According to vdW-DF3-opt1, neutral antisite Sc on the Pt sublattice (Sc$_\text{Pt}$) in ScPt$_2$Zn intermetallic (I4/mmm) (32-atom cell, from the pure elements) (remark: doubtful: it includes the strain energy of another functional's geometry) has a formation enthalpy of 1.4 eV. At the PET-MAD-S 1.6 (machine-learned potential) level, a neutral C interstitial in YRu2GeC (Cmcm) (30-atom cell, from the pure elements) shows a formation enthalpy of 1.5 eV. At the HSE level, a neutral Ir vacancy in Mo3Ir2Cu3 (R32) (32-atom cell, from the pure elements) (remark: doubtful: it includes the strain energy of another functional's geometry) shows a formation enthalpy of 3.5 eV. According to HSE, a neutral C interstitial in Mg3Pt12Ge (P4/mmm) (32-atom cell, from the pure elements) (remark: doubtful: it includes the strain energy of another functional's geometry) has a formation enthalpy of 1.3 eV. At the HSE level, neutral antisite Au on the As sublattice (Au$_\text{As}$) in K$_3$Au$_3$As$_2$ (potassium gold arsenide) (R$\bar{3}$m) (32-atom cell, from the pure elements) (remark: doubtful: it includes the strain energy of another functional's geometry) shows a formation enthalpy of 1.9 eV. At the r²SCAN+D3(BJ)-ATM level, a neutral missing Bi atom (V$_\text{Bi}$) (6-fold site) in ikunolite (Bi$_4$S$_3$) (R$\bar{3}$m) (28-atom cell, Bi-rich) (remark: doubtful: it includes the strain energy of another functional's geometry) shows a formation enthalpy of 1.1 eV. At the SevenNet-l3i5 (machine-learned potential) level, neutral antisite Ir on the Ni sublattice (Ir$_\text{Ni}$) (4-fold site) in Y$_2$IrNi$_3$As$_4$ (yttrium iridium nickel arsenide) (P$\bar{4}$m2) (30-atom cell, from the pure elements) shows a formation enthalpy of -0.2 eV. At the SevenNet-0 (machine-learned potential) level, a neutral O interstitial in LaTaN2O (Pbcm) (40-atom cell, from the pure elements) shows a formation enthalpy of -0.1 eV. At the r²SCAN+SOC level, neutral antisite Ir on the Zn sublattice (Ir$_\text{Zn}$) (14-fold site) in Y$_5$IrZn$_4$ intermetallic (P4/mmm) (40-atom cell, from the pure elements) (remark: doubtful: it includes the strain energy of another functional's geometry) shows a formation enthalpy of -1.1 eV. At the MACE-MPA-0+D3(BJ) (machine-learned potential) level, a neutral Se vacancy (6-fold site) in Ca2Al2Se5 (P-3m1) (36-atom cell, from the pure elements) shows a formation enthalpy of 3.6 eV. At the DFT-LDA level, neutral antisite Se on the Mo sublattice (Se$_\text{Mo}$) in Mo1 Se2 Te4 W2 (P$\bar{6}$m2) (36-atom cell, from the pure elements) (remark: doubtful: it includes the strain energy of another functional's geometry) shows a formation enthalpy of 3.8 eV. At the HSE06+D3(BJ) level, a neutral Se vacancy (next to 3 V) in PtV2Se6 (C2/m) (27-atom cell, from the pure elements) (remark: doubtful: it includes the strain energy of another functional's geometry) shows a formation enthalpy of 1.0 eV.